Q: What does r2SCAN with HSE06 band edges give for Ce on the Li site (Ce_Li) in lithium uranium oxide (Li4UO5) (space group I4/m) (Δμ at the growth limit of lowest defect ΔHf) (remark: further charges may be stable)?
A: The defect formation energy of the +1 charge state for EF at the valence band edge is -0.06 eV.

Task: estimate the hybrid DFT (HSE06) result for a P antisite on the Te site (P_Te) in AgIn3P2Te2 (space group P-4m2).
Answer: E(0/1-) - E_VBM 0.53 eV and E_CBM - E(0/1-) 0.19 eV

Q: What does DFT (r2SCAN) give for NaHg2O2Br (space group P6222)?
A: The unsigned quadrupole coupling constant (QCC) of Hg is 583 MHz and the highest nuclear quadrupole resonance frequency of mercury is 292 MHz.

Task: estimate the r2SCAN+rVV10 result for cesium mercury platinum bromide (Cs2Hg2PtBr8) (space group C2/m).
Answer: electric field gradient Vzz at Hg -46.7 ×10²¹ V/m² and Hg-site field-gradient asymmetry parameter 0.28

Q: What does r2SCAN + SOC give for electrons in cinnabar-type HgSe (space group P3221) (remark: The undoped crystal's own electrons and holes change the coefficient by 10 μV/K or more up to 10¹⁸ per cm³ at 900 K, and the second set's often at heavier doping and lower temperature too. Those values hang on the gap, and on giving electrons and holes the same relaxation time. r2SCAN usually makes a gap too narrow. HSE06 gives these bands a gap of 1.40 eV)?
A: The peak thermoelectric power factor per relaxation time at 900 K is 42 ×10¹⁰ W/(m K² s).

Q: What does DFT (r2SCAN) give for Mg2HfPt9 intermetallic (space group P4/mmm)?
A: The electric field gradient Vzz at Hf is -1.89 ×10²¹ V/m².

Q: What does r2SCAN + SOC give for Zr4MnPd3 (space group P4/mmm)?
A: The μ_orb of Mn (spins ∥ c) is -0.002 Bohr magnetons and the μ_orb of Mn (spins ∥ a) is 0.003 Bohr magnetons.

Q: What does r2SCAN+rVV10 give for P-43m Cu3NbS4(100) on Amm2 BaTiO3(100)?
A: The ideal work of separation is 0.75 J/m^2 and the interfacial dipole shift is 0.21 eV.

Measurements on MgCu2 (Fd-3m) find a bulk modulus of 89.4 GPa (Voigt average from measured stiffnesses).
Q: What does optB88-vdW give for MgCu2 Laves phase?
A: The incompressibility is 92 GPa.

Q: What does HSE06 + SOC give for p-type conduction in olivine-type Ca2SnS4?
A: The peak relaxation-time-normalized power factor at 300 K with S at least 100 μV K⁻¹ in absolute value is 7.8 ×10¹⁰ W/(m K² s).

Task: estimate the DFT (r2SCAN) result for BaAu2(SO4)4 (space group C2/m) (at 300 K).
Answer: lattice thermal conductivity along the a axis 0.72 W m⁻¹ K⁻¹, b-axis lattice thermal conductivity 3.4 W m⁻¹ K⁻¹ and phonon thermal conductivity parallel to c 1.1 W m⁻¹ K⁻¹

Task: estimate the r2SCAN+rVV10 shifted to the HSE06 gap result for potassium scandium plutonium chloride (KScPuCl6) (space group P-31c).
Answer: direct optical absorption coefficient α at λ = 589 nm 7.2 per μm

Task: estimate the DFT (r2SCAN) result for LaNiPtGa2 (space group P4/nmm).
Answer: electric field gradient Vzz at Pt -2.64 ×10²¹ V/m² and Pt-site field-gradient asymmetry parameter 0.00

Task: estimate the r2SCAN+rVV10 result for monolayer MoTe2 on WSi2(110).
Answer: vacuum level change (sheet-covered minus bare surface) -0.224 eV

Q: What does r2SCAN with HSE06 band edges give for N on the O site (N_O) in BTO (space group Amm2) (4e (0.5, 0.24, 0.27), under optimal growth conditions for forming this defect) (remark: By its imaginary polar vibration the perfect crystal would distort at 0 K, and these numbers are for the undistorted form)?
A: The defect formation energy of the +3 charge state for EF at the valence band edge is -2.63 eV and the defect formation energy of the +2 charge state for EF at the valence band edge is -1.11 eV.

Task: estimate the DFT (r2SCAN) result for Pt4In intermetallic (space group I4/m).
Answer: electric field gradient Vzz at Pt 5.08 ×10²¹ V/m² and Pt-site field-gradient asymmetry parameter 0.79

Q: What does DFT (r2SCAN) give for Mg6IrBi2 intermetallic (space group P-62m)?
A: The electric field gradient Vzz at Ir is 9.83 ×10²¹ V/m², the Ir-site field-gradient asymmetry parameter is 0.00, the unsigned quadrupole coupling constant (QCC) of Ir is 194 MHz and the highest nuclear quadrupole resonance frequency of iridium is 97.0 MHz.

Task: estimate the r2SCAN + SOC result for CaMnAs2 (space group Fmm2).
Answer: Mn orbital magnetic moment (spin quantization axis along b) 0.018 Bohr magnetons and μ_orb of Mn (spins ∥ c) 0.016 Bohr magnetons

Q: What does DFT (r2SCAN) give for the 193Ir Mössbauer spectrum of ZrIrGa (space group Pnma)?
A: The electric quadrupole splitting at the iridium nucleus is 4.00 mm/s, the electric field gradient Vzz at Ir is 24.2 ×10²¹ V/m² and the Ir-site field-gradient asymmetry parameter is 0.67.

Q: What does r2SCAN+rVV10 give for LaYO3(001) grown on SrTa4O11(10-12)?
A: The ideal work of separation is 2.07 J/m^2, the minimum distance across the interface d_min is 1.96 Å and the interfacial dipole shift is -1.53 eV.

Q: What does r2SCAN+rVV10 with HSE06 band edges give for NiTiO3(0001) covered by Bi2Te3(0001)?
A: The valence-band offset (Bi2Te3 minus NiTiO3) is 0.88 eV and the conduction-band offset (Bi2Te3 minus NiTiO3) is -3.20 eV.

Task: estimate the DFT (r2SCAN) result for CaHfPt2 intermetallic (space group P4/mmm).
Answer: unsigned quadrupole coupling constant (QCC) of Hf 757 MHz, highest nuclear quadrupole resonance frequency of hafnium 162 MHz, electric field gradient Vzz at Pt -9.43 ×10²¹ V/m² and Pt-site field-gradient asymmetry parameter 0.00

Q: What does DFT (r2SCAN) give for ordered BeTe0.75Se0.25 (space group P-4m2) (remark: signs depend on the cell's orientation)?
A: The r51 is 0.29 pm/V and the r13 is 0.21 pm/V.

Q: What does hybrid DFT (HSE06) give for H at an interstitial site (H_i) in boron subarsenide (space group R-3m)?
A: The E(1+/1-) - E_VBM is 2.72 eV and the E_CBM - E(1+/1-) is 0.68 eV.